[transition-state theory on HSE06-D3(BJ)//r2SCAN+rVV10] Si(100)-2×1 saturated with coadsorbed OH and H (one pair per dimer, all OH on one side of the row), reaction O-H* + SiH2Cl2 → O-SiH2Cl* + HCl (first ligand exchange), 1.18 nm² surface cell (remark: r2SCAN+rVV10 missed its lab check on barriers): base-10 logarithm of the forward reaction rate (s⁻¹ per vacant site) for the gaseous reactant at 1 Torr and 100 °C = 0.3, base-10 logarithm of the forward reaction rate (s⁻¹ per vacant site) for the gaseous reactant at 1 Torr and 200 °C = 0.2, base-10 logarithm of the forward reaction rate (s⁻¹ per vacant site) for the gaseous reactant at 1 Torr and 300 °C = 0.3, base-10 logarithm of the forward reaction rate (s⁻¹ per vacant site) for the gaseous reactant at 1 Torr and 400 °C = 0.3, decadic logarithm of the unimolecular rate constant (s⁻¹) for reaction of the adsorbed complex at 100 °C = 5.4, decadic logarithm of the unimolecular rate constant (s⁻¹) for reaction of the adsorbed complex at 200 °C = 6.7
[transition-state theory on rev-vdW-DF2//r2SCAN+rVV10] amorphous SiO₂ with a surface OH concentration of 4.1 × 10¹⁴ cm⁻², etch step (*O)2SiF(OH) + HF(g) → (*O)SiF2(OH) + *OH (HF breaking the Si-O back bond), Si site, starting bonds (Å): F 1.59, O 1.59, O 1.61, O 1.63, cell 1.45 nm² (remark: r2SCAN+rVV10 missed its lab check on barriers; a higher saddle may lie on the way; one patch of a glass that a learned potential made; one site of one small amorphous model; the reference surface relaxed to a lower form; the surface is metastable, as it has a lower form): log10 of the rate per vacant site in s⁻¹ for barrier crossing from the gas phase, 1 Torr and 250 °C = -1.6, log10 of the rate per vacant site in s⁻¹ for barrier crossing from the gas phase, 1 Torr and 600 °C = 0.1, common logarithm of the elementary-step rate constant in s⁻¹ at 25 °C, referenced to the adsorbed state = -5.5, common logarithm of the elementary-step rate constant in s⁻¹ at 250 °C, referenced to the adsorbed state = 2.1, common logarithm of the elementary-step rate constant in s⁻¹ at 600 °C, referenced to the adsorbed state = 6.1